| Formula | System | Method | Remark | Result |
|---|---|---|---|---|
| amorphous mixed oxide of indium, gallium and zinc in the atomic proportions 1:1:2 | O atom (bonded to 2 Ga and 2 Zn; 3.74 Å from the defect) at interstitial H (charge -1; as a hydroxyl; nearest metals Ga at 2.3 Å, Zn at 2.4 Å, In at 3.0 Å, Ga at 3.1 Å and In at 3.1 Å) | r2SCAN meta-GGA | not checked against measurements; a learned potential made the glass; it may ionize in a larger cell; metals trap two of the electrons, and in HSE06 such forms are almost never as stable as charge +1; without the cell's charged background, about 0.2 eV higher per unit of positive charge; with the core hole its sign may differ | initial-state O 1s binding energy relative to the average for oxygen in the defect-free film 0.64 eV; initial-state chemical shift of the O 1s XPS binding energy from the same atom's defect-free value -0.07 eV |
| (CH3)2NNH2 adsorbed on Ru(0001) precovered with 1.9 (Cp) per nm² | 1.59 nm² cell | rev-vdW-DF2 | - | smallest bond length between N of the adsorbate and Ru of the surface 2.22 Å; length of the longest C-N bond within the adsorbed species 1.48 Å; N-N bond length of the adsorbed species 1.48 Å |
| amorphous mixed oxide of indium, gallium and zinc in the atomic proportions 1:4:1 | O atom (bonded to 2 In and 2 Ga; 2.75 Å from the defect) at an O vacancy (charge 0; the missing O was bonded to 1 In and 3 Ga; nearest metals Ga at 1.5 Å, Ga at 2.0 Å, Ga at 2.4 Å, In at 2.5 Å and Ga at 3.2 Å) | LAK on r2SCAN geometries | such values missed their lab check; a learned potential made the glass; the sign means little, as η is near 1 | ¹⁷O NMR quadrupolar coupling parameter C_Q 2.95 MHz |
| clean GaN(10-10) surface | ordered monolayer of the phosphonic acid C6H6F9O3P (R-PO(OH)2 → RPO3H* + H*, R = 1H,1H,2H,2H-perfluorohexyl, H* on a surface anion), 1-molecule cell, 3.04 molecules/nm² | optB88-vdW on rev-vdW-DF2 geometries | this kind of calculation missed its lab check; such changes were mostly too negative; protons moved, so the layer isn't quite the equation's product | WF shift vs. uncoated substrate (flat-band vacuum-level step) 2.33 eV |